First-principles data

According to DFT-PBEsol, K2LiAlH6 (space group Fm-3m) (P = 1.5 GPa) has an ε(0) of 8.1.
At the DFT-PBEsol level, Ga2LuAlS6 (space group R3) shows an ε(0) of 24.1.
At the DFT-r2SCAN level, BaSr4O5 (space group C2/m) shows an ε(0) of 21.4.
According to r2SCAN+D3(BJ)-ATM, YAl3O6 (space group R-3) has an ε(0) of 12.8.
Measurements on unstrained CdS (P63mc) find a static permittivity of 8.7 (300 K). According to DFT-PBEsol, CdS (space group P42/mnm) (-1.2% uniaxial strain along [110]) (remark: doubtful) has an ε(0) of 9.1.
At the DFT-PBEsol level, CdMg3ZnS2Te3 (space group Cm) (remark: doubtful) shows an ε(0) of 9.3.
According to DFT-PBEsol, Ir2As2TeSe (space group P21) has an ε(0) of 23.9.
At the DFT-r2SCAN level, K2PbSTe (space group P21/m) (+3.6% shear strain between [100] and [010]) shows an ε(0) of 9.3.
At the DFT-PBEsol level, Cs3SO4F (space group P-43m) shows an ε(0) of 7.2.
At the DFT-PBEsol level, Zn3CdIn2P2N8 (space group P1) (remark: doubtful) shows an ε(0) of 11.6.
According to DFT-PBEsol, Al3BP4 (space group Amm2) (remark: doubtful) has an ε(0) of 11.2.
According to DFT-r2SCAN, AcInS2 (space group P21/m) has an ε(0) of 27.0.
According to DFT-PBEsol, Rb2PdH6 (space group Fm-3m) (uniaxial [110] strain of -0.8%) has an ε(0) of 5.8.
At the DFT-PBEsol level, RbLiSe (space group P-6m2) shows an ε(0) of 8.0.
At the DFT-PBEsol level, Li2TlBiI4Br2 (space group P1) shows an ε(0) of 13.8.
According to DFT-PBEsol, MgBi2HfO6 (space group R3) has an ε(0) of 39.2.
At the DFT-r2SCAN level, ZnTiN2 (zinc titanium nitride) (space group I-42d) (+1.12% shear deformation between [001] and [100]) shows an ε(0) of 14.5.
At the DFT-PBEsol level, NaMgIrH6 (space group F-43m) shows an ε(0) of 13.6.
At the DFT-r2SCAN level, LaCO3F (space group P-62m) (+1.2% shear deformation between [0001] and [11-20]) shows an ε(0) of 13.0.
Experiment gives unstrained BaO2 (I4/mmm) a static permittivity of 10.7 (298 K, at 2 MHz). At the DFT-PBEsol level, tetragonal barium dioxide (+3.6% shear deformation between [001] and [110]) shows an ε(0) of 16.2.
According to DFT-PBEsol, Ir2SbAsSe2 (space group P21) ([001] axis strained by -2.25%, remaining dimensions unchanged) has an ε(0) of 22.9.
According to DFT-r2SCAN, RbK2Cu3P2 (space group R-3m) has an ε(0) of 10.3.
At the r2SCAN+D4 level, Cs3TeO3F3 (space group R3) shows an ε(0) of 8.5.
Measurements on unstrained CaMoO4 (I41/a) find a static permittivity of 9.5 (ceramic, microwave frequency, sintered with Y2O3-Li2O aid). At the DFT-r2SCAN level, scheelite-type calcium molybdenum oxide (space group I41/a) (+2% (001) biaxial strain, out-of-plane dimension fixed) shows an ε(0) of 11.7.